Computed values

compound & symmetry & method & atomic volume [Å3/atom] \\
\hline
Ga$_2$Al$_2$P$_3$Sb & R3m, no. 160 & r2SCAN & 22 \\